We ran MACE-MPA-0 (machine-learned potential) on PbCaRu₂O₆ (I-42m) and found that its E_form is -1.5 eV per atom. When TaNbN₂ (Imm2) (58% unlike-species pairs, Imm2 ordering) is calculated with PBE, the E_form is -1.2 eV per atom. When GeIn₂Te₄ (R-3m) is calculated with PET-MAD-S 1.6 (machine-learned potential), the E_form is -0.1 eV per atom. When BaCaHf₂O₆ (Fm-3m) is calculated with PBE, the E_form is -3.3 eV per atom. When V₃Mn₃Sn₂ (P-6m2) is calculated with WC (remark: doubtful: it includes the strain energy of another functional's geometry), the E_form is 0.0 eV per atom. We ran LDA on AlGaAs₂ (Pm) and found that its E_form is -0.4 eV per atom. When Sc₄Se₃Te₃ (C2) is calculated with PET-OMAD-S (machine-learned potential), the E_form is -1.3 eV per atom. We ran PET-MAD-S 1.6+D3(BJ) (machine-learned potential) on TiSn₄S₈Se₂ (P3m1) and found that its E_form is -0.7 eV per atom. We ran MACE-MPA-0 (machine-learned potential) on B₂NP (P3m1) and found that its E_form is -0.3 eV per atom. When Y₂Re₂AlSb (Amm2) is calculated with SevenNet-l3i5 (machine-learned potential), the E_form is -0.3 eV per atom. When GaSb₃Se₃Te₃ (Cm) is calculated with PBE+D3(BJ), the E_form is -0.1 eV per atom. When Mg₁₀TlPb (C2) is calculated with r2SCAN, the E_form is 0.0 eV per atom. When Sc₂V₂PdCu (P4/mmm) is calculated with PBEsol, the E_form is 0.0 eV per atom. We ran LDA on SiGe (I-4m2) and found that its E_form is 0.2 eV per atom. We ran MACE-MPA-0 (machine-learned potential) on Sn₂Pb₃Si₃ (P3m1) and found that its E_form is 0.3 eV per atom. We ran r2SCAN on WSnS₄ (P-3m1) (remark: doubtful: it includes the strain energy of another functional's geometry) and found that its E_form is -0.4 eV per atom.